First-principles data

| crystal | symmetry | method | calculated band gap [eV] |
|---|---|---|---|
| thorium ruthenium palladium antimonide (Th₂RuPdSb₄) | P4̄m2 | GGA-PBEsol | 0.00 |
| Na₃B₂H₆(BH₄) | Pm | r²SCAN | 4.98 |